compound  symmetry  case  method  DOS within ~0.4 eV of E_F [states/eV per atom]
purple plague (AuAl2)  -  substitutional Ru on the Au site (Ru_Au), 1 in 8  hybrid DFT (HSE06)  0.311
Ti3Mo2Ni  P4/mmm  neutral Ti vacancy (8-fold site), 24-atom cell  DFT (PBEsol)  1.116